DFT results

Im-3m Nb(100) on Pm-3m Sr3BiN(100) was studied in r2SCAN+rVV10 (remark: this method failed a lab check: work of separation), where its ideal work of separation equals 1.60 J/m2. Within r2SCAN+rVV10, F-43m BP(110) on Fd-3m Si(110), fit 2 is found to have an ideal work of separation of 2.38 J/m2, a shortest film–substrate distance of 2.03 Å and an interface dipole potential step ΔV of 0.320 eV. InGaN₂(100) (Pmc2₁) [wurtzite (11-20)] grown on potassium tantalate (100) (Pm3̄m) was studied in r2SCAN+rVV10, where its ideal work of separation equals 0.846 J/m2, its shortest film–substrate distance equals 1.98 Å and its interface dipole potential step ΔV equals 3.17 eV. Within r2SCAN+rVV10, Ti₅Si₄(001) (P4₁2₁2) grown on germanium telluride (100) (Fm3̄m) (remark: this method failed a lab check: work of separation) is found to have an ideal work of separation of 2.04 J/m2. Within r2SCAN+rVV10, lithium peroxide (0001) (P6₃/mmc) grown on tungsten disulfide (0001) (P6₃/mmc) is found to have an ideal work of separation of 0.395 J/m2, a shortest film–substrate distance of 2.81 Å and an interface dipole potential step ΔV of -0.861 eV. Within r2SCAN+rVV10, Fm-3m Al(111) on Pm-3m YPd3(111) is found to have an ideal work of separation of 3.03 J/m2, a shortest film–substrate distance of 2.38 Å and a contact potential difference of -0.0921 eV. the silver(111)–rock salt-type potassium bromide (110) interface was studied in r2SCAN+rVV10 (remark: this method failed a lab check: a work of adhesion's change between two substrates), where its ideal work of separation equals 0.420 J/m2, its adhesion work (no more than twice the surface energy of the metal) equals 0.418 J/m2 and its contact angle (CA) equals 131 °. PaAs₂(001) (P4/nmm) grown on ruthenium(101̄0) (P6₃/mmc) was studied in r2SCAN+rVV10, where its ideal work of separation equals 3.60 J/m2, its shortest film–substrate distance equals 2.37 Å and its contact potential difference equals -0.215 eV. Within r2SCAN+rVV10, zirconium diboride (0001) (P6/mmm) grown on ruthenium(0001) (P6₃/mmc) is found to have an ideal work of separation of 5.73 J/m2, a shortest film–substrate distance of 2.25 Å and a contact potential difference of 1.05 eV. Within r2SCAN+rVV10, P42/mnm MgH2(110) on P21 Te2O5(001) is found to have an ideal work of separation of 0.794 J/m2, a shortest film–substrate distance of 1.94 Å and an interface dipole potential step ΔV of -0.287 eV. Within r2SCAN+rVV10, nickel monoboride (111) (Cmcm) grown on Bi₄O₇(110) (P1̄) (remark: this method failed a lab check: work of separation) is found to have an ideal work of separation of 2.36 J/m2. bismuth silicon oxide (100) (I23) grown on gallium nitride (100) (F4̄3m) was studied in r2SCAN+rVV10, where its ideal work of separation equals 2.86 J/m2, its shortest film–substrate distance equals 1.84 Å and its interface dipole potential step ΔV equals -3.77 eV. Within r2SCAN+rVV10, niobium pentoxide (100) (C2/c) grown on magnesium titanate (011̄2) (R3̄) is found to have an ideal work of separation of 2.52 J/m2, a shortest film–substrate distance of 1.91 Å and an interface dipole potential step ΔV of 1.62 eV. Within r2SCAN+rVV10, sodium(100) (Im3̄m) grown on Zr₅Al₃C(101̄0) (P6₃/mcm) is found to have an ideal work of separation of 1.22 J/m2, a shortest film–substrate distance of 3.14 Å and a contact potential difference of -1.99 eV. Within r2SCAN+rVV10, I4/mmm Sr3Ti2O7(001) on F-43m BN(100) is found to have an ideal work of separation of 1.97 J/m2, a shortest film–substrate distance of 1.40 Å and an interface dipole potential step ΔV of -3.72 eV. Within r2SCAN+rVV10, Nb₃B₂(110) (P4/mbm) grown on tungsten(110) (Im3̄m) is found to have an ideal work of separation of 7.10 J/m2, a shortest film–substrate distance of 2.26 Å and a contact potential difference of 0.00328 eV. Fm-3m NaF(100) on I-43d Th3P4(100) was studied in r2SCAN+rVV10, where its ideal work of separation equals 0.640 J/m2, its shortest film–substrate distance equals 2.47 Å and its interface dipole potential step ΔV equals -1.33 eV. Within r2SCAN+rVV10, copper(100) (Fm3̄m) grown on arsenic telluride (201) (C2/m), lattice match 2 (remark: this method failed a lab check: work of separation) is found to have an ideal work of separation of 1.37 J/m2. vanadium(110) (Im3̄m) grown on lutetium oxide (110) (Ia3̄) was studied in r2SCAN+rVV10 (remark: this method failed a lab check: work of separation), where its ideal work of separation equals 1.89 J/m2. potassium hexachloropalladate(IV) (100) (Fm3̄m) grown on barium stannate (100) (Pm3̄m), lattice match 2 was studied in r2SCAN+rVV10, where its ideal work of separation equals 0.527 J/m2, its shortest film–substrate distance equals 2.62 Å and its interface dipole potential step ΔV equals -1.19 eV. Within r2SCAN+rVV10, CuPN₂(100) (I4̄2d) grown on cadmium selenide (0001)A (P6₃mc) is found to have an ideal work of separation of 0.796 J/m2, a shortest film–substrate distance of 2.24 Å and an interface dipole potential step ΔV of 0.637 eV. Within r2SCAN+rVV10, TaMoN(001) (P4/nmm) grown on thallium indium diselenide (211) (I4/mcm) (remark: this method failed a lab check: work of separation) is found to have an ideal work of separation of 0.986 J/m2. F-43m CdTe(100) on I-42m Ag2BaGeS4(001), fit 2 was studied in r2SCAN+rVV10, where its ideal work of separation equals 0.687 J/m2, its shortest film–substrate distance equals 2.69 Å and its interface dipole potential step ΔV equals 0.132 eV. thorium monophosphide (100) (Fm3̄m) grown on NdPt₂(100) (Fd3̄m) was studied in r2SCAN+rVV10, where its ideal work of separation equals 2.22 J/m2, its shortest film–substrate distance equals 2.43 Å and its contact potential difference equals -1.39 eV.